DFT results

compound  symmetry  system  functional  average outward displacement of the defect's nearest neighbors [Å]  displacement d_max of the most displaced host atom [Å]
NbMoB4  P6/mmm  neutral Nb vacancy, 24-atom cell  DFT (PBEsol)  -0.043  0.043
Li4MoFe3P4  Amm2  neutral Li vacancy (next to 3 Fe, 4 Li, 1 Mo and 5 P), 24-atom cell  DFT (PBE)  -0.024  0.109
WMoSe3Te  P3m1  neutral Se vacancy (site 6 of 6), 36-atom cell  r2SCAN+D3(BJ)  -0.127  0.144
rhombohedral ordered Hf₀.₇₅Zr₀.₂₅C  R-3m  neutral carbon vacancy (next to 3 Hf and 3 Zr), 32-atom host supercell  DFT (PBE)  0.072  0.074
orthorhombic In₂ScYN₄  Pmm2  neutral nitrogen vacancy (site 1 of 4), 32-atom host supercell  DFT (r2SCAN)  -0.006  0.099
tetragonal ordered W₀.₅Mo₀.₅O₃  P4cc  neutral molybdenum-on-tungsten antisite, 32-atom host supercell  DFT (PBEsol)  -0.009  0.015
rhombohedral SnSi₆Ge₇  R3  neutral tin-on-silicon antisite (site 1 of 2), 28-atom host supercell  DFT (PBEsol)  0.170  0.172
tetragonal GaInCu₂Te₄  I-4  neutral copper-on-tellurium antisite, 32-atom host supercell  DFT (r2SCAN)  -0.152  0.581
cubic lithium bismuthide  Fm-3m  neutral lithium vacancy (next to 4 Bi and 4 Li), 32-atom host supercell  DFT (PBE)  -0.386  0.797
rock-salt titanium nitride  -  neutral nitrogen vacancy, 32-atom host supercell  DFT (PBE)  0.092  0.092
tetragonal MgO (magnesium oxide)  I4/mmm  neutral magnesium vacancy, biaxial ε∥ = -1.2% on (001), 32 atoms/cell  DFT (PBE)  0.097  0.115
hexagonal MoTiN₂  P6₃/mmc  neutral molybdenum vacancy, 32-atom host supercell  DFT (PBEsol)  0.049  0.167